First-principles data

Task: estimate the DD-r2SCAN result for Sc_Si-Sc_Si in 4H-carborundum (Si(k) and Si(k) sites, total magnetization 1 μ_B (q = -1) and 0 μ_B (q = -2)) (remark: the pair isn't bound at some charges; such barriers missed their lab check, and real ones can be far lower).
Answer: hole capture barrier from Marcus theory (initial charge state -2) 0.36 eV